Calculated properties

α-quartz SiO₂(0001) with a geminal silanol density of 9.7 × 10^14 OH/cm², etch step (*O)2Si(OH)2 + HI(g) → (*O)2SiI(OH) + H2O(g) (HI replacing OH), 1.44 nm² slab cell / HSE06-D3(BJ)//r2SCAN+rVV10 (remark: r2SCAN+rVV10 missed its lab check on barriers; a higher saddle may lie on the way; the saddle covers only a later part of the step) / activation barrier (from the adsorbed state): 1.14 eV / transition-state energy (relative to the separated reactants): 0.85 eV / overall barrier (largest rise from any state to a later one, desorption included): 1.14 eV
Si(100)-(2×1):Cl with one Cl on each dimer atom, etch step (*Ge)SiCl3 + Cl(g) → *Ge• + SiCl4(g) (Cl• breaking the last Si-Ge back bond, from the Si side; once the site has reacted with 2 Cl2; Ge in place of two of the site's Si neighbours), 1.18 nm² slab cell / RPBE//r2SCAN+rVV10 (remark: r2SCAN+rVV10 missed its lab check on barriers; includes the strain of a crowded layer; semilocal DFT tends to lower or remove radicals' barriers) / activation barrier (from the adsorbed state): 0.40 eV / reverse barrier (from the adsorbed products): 5.98 eV